Simulation summary

DFT-r2SCAN gives interstitial H at the coincidence interface of NiAl(110) with bcc Ta(110) (one solute atom per 0.70 nm², matched at 2:3 surface cells, rotated by 0°, Ta strained by 0.1% and 0.1%) (remark: not checked against measurements; an idealized interface, with no sites tried inside the Ta) a segregation energy for the energetically preferred site, interstitial solute in bulk NiAl as reference (negative = stable segregation) of -1.10 eV.
DFT-r2SCAN predicts that C interstitial at the coincidence-site-lattice interface between NiAl(110) and Si-terminated 3C-SiC(111) (one solute atom per 1.16 nm², matched at 10:14 surface cells, rotated by 10.9°, SiC strained by 1.4% and -0.6%) (remark: not checked against measurements; an idealized interface, with no sites tried inside the SiC) has a segregation energy for the energetically preferred site, interstitial solute in bulk NiAl as reference (negative = stable segregation) of -2.25 eV.
DFT-PBEsol predicts that interstitial C at the coincidence interface of NiAl(110) with O-terminated α-quartz SiO2(0001) (one solute atom per 1.74 nm², matched at 15:8 surface cells, rotated by 30°, SiO2 strained by 2.9% and 0.8%) (remark: not checked against measurements; an idealized interface, with no sites tried inside the SiO2; the partner has distorted) has a segregation energy for the energetically preferred site, interstitial solute in bulk NiAl as reference (negative = stable segregation) of -2.18 eV.
DFT-PBEsol predicts that B_i at the Σ3 (111)[1-10] STGB in CsCl-type NiAl (one solute atom per 0.57 nm²) (remark: not checked against measurements) has a segregation energy for the energetically preferred site, interstitial solute in bulk NiAl as reference (negative = stable segregation) of -1.46 eV.